Simulation summary

* orthorhombic HfZrCoNi [Amm2]: DFT-HSE06 (remark: without LO-TO splitting) highest Γ-point phonon frequency 228 cm^-1
* tetragonal ZnSiN2 (zinc silicon nitride) [I-42d]: DFT-r2SCAN a-axis lattice constant 4.444 Å, unit cell dimension c 8.300 Å, density 4.923 g/cm^3, mean NN distance 1.820 Å, minimum distance from Si to its nearest neighbors 1.746 Å, distance from Si to its farthest first-shell neighbor 1.746 Å
* BaCaO2 [P4/mmm]: DFT-r2SCAN lowest q = 0 optical phonon frequency ν_opt (minus sign if imaginary) -207.3 cm^-1
* rhombohedral GaSCl [R3m]: r2SCAN+D3(BJ) (remark: doubtful: two programs disagree under rev-vdW-DF2) unit cell dimension c 18.29 Å
* orthorhombic Rb2LiBi [Cmcm], -1% (001) biaxial strain: DFT-HSE06 (remark: without LO-TO splitting) highest Γ-point phonon frequency 414 cm^-1
* CdSbO2I [P21/m]: DFT (LDA) hole effective mass (harmonic mean over directions) 0.819 m_0
* triclinic SbP3O4F4 [P1]: HSE06+D3(BJ) ΔEf -1.9 eV/atom
* rhombohedral Zr2RuCo3 [R-3m]: HISS arithmetic mean of the Voigt and Reuss shear moduli 51.25 GPa, aggregate Young's modulus Y (VRH) 142.0 GPa, elastic stiffness constant C11 311.5 GPa, elastic stiffness constant C12 183.8 GPa, elastic stiffness constant C13 148.3 GPa, elastic stiffness constant C33 278.3 GPa
* orthorhombic LaZnAl [Imma]: SCAN+rVV10 N(E) within ~0.2 eV of EF 0.565 states/eV per atom
* rhombohedral Rb3Al2GaBi3H3 [R3], under uniaxial strain of +1% in the [1-100] direction: DFT-PBEsol lowest q = 0 optical phonon frequency ν_opt (minus sign if imaginary) 45.65 cm^-1
* orthorhombic Zn3TeS2 [I2_12_12_1], +2% (001) biaxial strain: DFT (LDA) atomic volume 20 Å^3/atom
* cubic LaC [I-43m]: SOGGA ΔEf 0.8 eV/atom